α-cristobalite SiO₂(101) with 4.9 Q3 silanols (single Si-OH) per nm², reaction O-Mo(NtBu)2(NMe2)* + H2O → O-Mo(NtBu)(NHtBu)(NMe2)(OH)* (addition across a double bond; following O-H* + Mo(NtBu)2(NMe2)2 → O-Mo(NtBu)2(NMe2)* + HNMe2; the grafted Mo is bonded to one O of the surface), lateral cell area of 1.63 nm² | HSE06-D3(BJ)//r²SCAN+rVV10 (remark: not checked against measurements) | binding energy before reaction (negative if bound) -0.72 eV | reaction energy with the separated reactants as the zero of energy, to the product -0.37 eV | reaction energy at the most stable site found, from separated reactants to product -0.55 eV